Computed values

| Formula | Space group | System | Theory | Remark | Result |
|---|---|---|---|---|---|
| cubic Laves phase HfFe$_{2}$(311) surface | - | - | DFT-r2SCAN | on (311), O next to Hf, H to Fe and Hf | r2SCAN activation energy for dissociation of adsorbed H$_{2}$O 0.20 eV; H$_{2}$O dissociation TS energy (r2SCAN) -0.873 eV |
| Hf5Ge2Si2 | Pnma | (010) surface | DFT-r2SCAN | on (010), O next to Hf, H to Ge and Hf | r2SCAN activation energy for dissociation of adsorbed H$_{2}$O 0.29 eV; H$_{2}$O dissociation TS energy (r2SCAN) -0.905 eV; energy of dissociatively adsorbed H$_{2}$O with adjacent fragments, using the r²SCAN functional -2.24 eV |
| Ti$_{4}$C$_{3}$N(100) surface | Pm$\bar{3}$m | - | DFT-r2SCAN | on the Ti2CN side of (100), O next to Ti, H to C and Ti | r2SCAN activation energy for dissociation of adsorbed H$_{2}$O 0.42 eV; H$_{2}$O dissociation TS energy (r2SCAN) -0.156 eV |
| Ni$_{2}$ZnSi$_{2}$(11$\bar{2}$0) surface | P$\bar{3}$m1 | - | DFT-r2SCAN | on (11−20), O next to Zn, H to Ni and Si | r2SCAN activation energy for dissociation of adsorbed H$_{2}$O 0.83 eV; activation barrier E$_{a}$ for dissociative adsorption of H$_{2}$O(g) calculated with the r2SCAN functional 0.34 eV; H$_{2}$O dissociation TS energy (r2SCAN) 0.339 eV |
| CuAu-type NiPt(101) surface | - | - | DFT-r2SCAN | on (101), O next to Ni, H to Pt | r2SCAN activation energy for dissociation of adsorbed H$_{2}$O 0.83 eV; activation barrier E$_{a}$ for dissociative adsorption of H$_{2}$O(g) calculated with the r2SCAN functional 0.32 eV; H$_{2}$O dissociation TS energy (r2SCAN) 0.323 eV |
| HfZrTc$_{2}$(110) surface | Fm$\bar{3}$m | - | DFT-r2SCAN | on (110), O next to Hf, H to Hf and Tc | r2SCAN activation energy for dissociation of adsorbed H$_{2}$O 0.18 eV; H$_{2}$O dissociation TS energy (r2SCAN) -0.514 eV |
| α-hafnium(0001) surface | - | - | DFT-r2SCAN | on (0001) | r2SCAN activation energy for dissociation of adsorbed H$_{2}$O 0.31 eV; energy of dissociatively adsorbed H$_{2}$O with adjacent fragments, using the r²SCAN functional -3.56 eV; H$_{2}$O dissociation TS energy (r2SCAN) -0.462 eV |
| β1-Mg$_{3}$In(0001) surface | - | - | DFT-r2SCAN | on (0001), O next to Mg, H to In | r2SCAN activation energy for dissociation of adsorbed H$_{2}$O 0.53 eV; activation barrier E$_{a}$ for dissociative adsorption of H$_{2}$O(g) calculated with the r2SCAN functional 0.04 eV; H$_{2}$O dissociation TS energy (r2SCAN) 0.042 eV |
| ScIn$_{2}$(010) surface | Cmmm | - | DFT-r2SCAN | on (010), O next to Sc, H to In and Sc | r2SCAN activation energy for dissociation of adsorbed H$_{2}$O 0.79 eV; H$_{2}$O dissociation TS energy (r2SCAN) -0.11 eV |
| In4GeSb2Te | I-42m | (110) surface | DFT-r2SCAN | on the InSb2 side of (110), O next to In, H to Sb | r2SCAN activation energy for dissociation of adsorbed H$_{2}$O 1.21 eV; activation barrier E$_{a}$ for dissociative adsorption of H$_{2}$O(g) calculated with the r2SCAN functional 0.50 eV; energy of dissociatively adsorbed H$_{2}$O with adjacent fragments, using the r²SCAN functional 0.04 eV; H$_{2}$O dissociation TS energy (r2SCAN) 0.5 eV |
| Nb6ReAu | Pm-3 | (100) surface | DFT-r2SCAN | on the Nb side of (100), next to Nb | r2SCAN activation energy for dissociation of adsorbed H$_{2}$O 0.28 eV; energy of dissociatively adsorbed H$_{2}$O with adjacent fragments, using the r²SCAN functional -2.30 eV; H$_{2}$O dissociation TS energy (r2SCAN) -0.648 eV |
| BaCu2Sb2 | I4/mmm | (116) surface | DFT-r2SCAN | on (116), O next to Ba and Cu, H to Cu and Sb | r2SCAN activation energy for dissociation of adsorbed H$_{2}$O 1.02 eV; activation barrier E$_{a}$ for dissociative adsorption of H$_{2}$O(g) calculated with the r2SCAN functional 0.27 eV; H$_{2}$O dissociation TS energy (r2SCAN) 0.274 eV |
| Ga$_{3}$Se$_{4}$(100) surface | P$\bar{4}$3m | - | DFT-r2SCAN | on (100), O next to Ga, H to Se | r2SCAN activation energy for dissociation of adsorbed H$_{2}$O 1.15 eV; activation barrier E$_{a}$ for dissociative adsorption of H$_{2}$O(g) calculated with the r2SCAN functional 0.46 eV; energy of dissociatively adsorbed H$_{2}$O with adjacent fragments, using the r²SCAN functional 0.40 eV; H$_{2}$O dissociation TS energy (r2SCAN) 0.462 eV |
| Hf8C4N3 | C2/m | (010) surface | DFT-r2SCAN | on the Hf2CN side of (010), O next to Hf, H to C and Hf | r2SCAN activation energy for dissociation of adsorbed H$_{2}$O 0.02 eV; H$_{2}$O dissociation TS energy (r2SCAN) -0.718 eV |
| Hg3Tl | Pm-3m | (111) surface | DFT-r2SCAN | on (111), O next to Hg and Tl, H to Hg | r2SCAN activation energy for dissociation of adsorbed H$_{2}$O 2.05 eV; activation barrier E$_{a}$ for dissociative adsorption of H$_{2}$O(g) calculated with the r2SCAN functional 1.85 eV; energy of dissociatively adsorbed H$_{2}$O with adjacent fragments, using the r²SCAN functional 1.47 eV; H$_{2}$O dissociation TS energy (r2SCAN) 1.849 eV |
| Ti3MoNi | Cmcm | (010) surface | DFT-r2SCAN | on (010), nearest to Ti | r2SCAN activation energy for dissociation of adsorbed H$_{2}$O 0.15 eV; H$_{2}$O dissociation TS energy (r2SCAN) -0.706 eV |